DFT results

HSE run on InGaAlP₃ (Cm) (remark: doubtful) finished: electron effective mass = 0.34 m_0
TASK run on HgCdZn₂Se₄ (Pmm2) finished: electron effective mass = 0.13 m_0
MS1 run on KRbAl2O4 (I-4) finished: electron effective mass = 0.41 m_0
SCAN run on LiZrNO (Pmmn) finished: electron effective mass = 0.72 m_0
DFT-LDA run on YInS₂ (R-3m) (remark: doubtful) finished: electron effective mass = 0.67 m_0
r²SCAN run on AgCdVSO₃ (P1) finished: electron effective mass = 1.81 m_0
SG4 run on Ag₂SnF₆ (P-31m) finished: electron effective mass = 0.47 m_0
HSE run on Zn₂Al₂O₅ (Ima2) finished: electron effective mass = 0.33 m_0
r2SCAN+D3(BJ) run on In₃AlSe₆ (Cm) (remark: doubtful) finished: electron effective mass = 0.61 m_0
DFT-LDA run on ZnSiO3 (R3c) finished: electron effective mass = 0.34 m_0
GGA-PBEsol run on In₄SOTe₄ (Imm2) finished: electron effective mass = 0.18 m_0
r²SCAN run on Be2Cd2SeTe3 (Amm2) finished: electron effective mass = 0.18 m_0
TASK run on CsTaOCl₄ (C2) (remark: doubtful) finished: electron effective mass = 5.10 m_0
DFT-LDA run on Pb₃Zn₃Se₅Te (P3m1) (remark: doubtful: the gap is so narrow that the bands may be inverted) finished: electron effective mass = 0.76 m_0
r²SCAN run on LuNbO4 (F-43m) finished: electron effective mass = 0.98 m_0
GGA-PBEsol run on RbSc2Br7 (Cmmm) finished: electron effective mass = 1.02 m_0
LMBJ run on CsRbTe (F-43m) finished: electron effective mass = 0.42 m_0
GGA-PBEsol run on Ba₄ZnCuO₆ (C2/m) (remark: doubtful: two programs disagree under PBEsol) finished: electron effective mass = 0.58 m_0
GGA-PBEsol run on InAl₄P₃As₂ (I-4m2) finished: electron effective mass = 0.38 m_0
GGA-PBEsol run on Ge₂O₃ (P2₁/c) finished: electron effective mass = 0.91 m_0
vdW-DF2 run on Ca₃Al₂O₆ (tricalcium aluminate) (I4/mmm) finished: electron effective mass = 0.52 m_0
r2SCAN+rVV10 run on LiSb₃O₄Cl₂ (Amm2) finished: electron effective mass = 0.56 m_0
r2SCAN+D3(BJ) run on AlIn3S8 (Cm) finished: electron effective mass = 0.27 m_0
r²SCAN run on NaKTe (F-43m) finished: electron effective mass = 0.28 m_0
mBEEF run on KLaZr₂O₆ (P4/mmm) (remark: doubtful) finished: electron effective mass = 1.12 m_0
r2SCAN+rVV10 run on RaSrBr₄ (R-3m) finished: electron effective mass = 0.32 m_0
GGA-PBEsol run on Mg₃CdHgSeTe₄ (Cm) finished: electron effective mass = 0.12 m_0
r²SCAN run on Y2Ga2AlSb5 (R3m) finished: electron effective mass = 0.08 m_0
TM run on Sc₂MoO₆ (I-42m) finished: electron effective mass = 2.40 m_0
r²SCAN run on Mg₄CdZnO₆ (P-3m1) finished: electron effective mass = 0.45 m_0
GGA-PBEsol run on FrCsAgGaF6 (F-43m) finished: electron effective mass = 0.41 m_0
GGA-PBEsol run on Zn₃InAlSeS₅ (R3) finished: electron effective mass = 0.21 m_0